First-principles data

formula, case, theory, remark, Bader charge of Kr [e], largest displacement of an atom of the glass [Å], strain energy of the glass [eV]
H-free amorphous silicon oxycarbide with 9 at.% C (Si42C10O64 model), "one Kr atom, at one cell's lowest site, centred 3.46 Å from the nearest atom of the undisturbed glass, closest contacts Kr to O 3.47 Å and Kr to O 3.49 Å, at rest", r2SCAN+rVV10, the glass is a bond-switching model, 0.01, 0.02, 0.00
"a-C:H (36 at.% H, C96H54)", "one Kr atom, at one cell's bottleneck, centred 1.49 Å from the nearest atom of the undisturbed glass, closest contact Kr to H 1.94 Å, at the transition state", r2SCAN+rVV10, the glass is a bond-switching model, 0.02, 0.94, 1.29
HfSiO4 with an amorphous structure, "one Kr atom, at one cell's bottleneck, in a ring of 3 Hf, 4 Si and 7 O atoms, centred 1.94 Å from the nearest atom of the undisturbed glass, closest contact Kr to O 2.53 Å, at the transition state", r2SCAN+rVV10, a learned potential made the glass; bonds of the glass change, 0.03, 0.91, 1.55
AlN with an amorphous structure, "one Kr atom, at one cell's lowest site, centred 1.98 Å from the nearest atom of the undisturbed glass, closest contact Kr to N 2.63 Å, at rest", r2SCAN+rVV10, a learned potential made the glass; bonds of the glass change, -0.14, 0.76, 0.56
a-SiO2 with a low mass density, "one Kr atom, at one cell's lowest site, centred 3.53 Å from the nearest atom of the undisturbed glass, closest contact Kr to O 3.54 Å, at rest", r2SCAN+rVV10, the glass is a bond-switching model, 0.01, 0.02, 0.00
amorphous organosilicate dielectric (SiCOH) averaging 0.33 methyl groups per silicon atom (simulated as Si30C10O55H30), "one Kr atom, at one cell's lowest site, centred 2.65 Å from the nearest atom of the undisturbed glass, closest contact Kr to H 2.87 Å, at rest", r2SCAN+rVV10, the glass is a bond-switching model, 0.01, 0.28, 0.01